[r2SCAN+U] Sr3Mn2VO9 (space group P2/c): mean Bader charge on strontium atoms = 1.63 e, mean Bader charge on manganese atoms = 1.93 e, mean Bader charge on vanadium atoms = 2.36 e, mean Bader charge on oxygen atoms = -1.23 e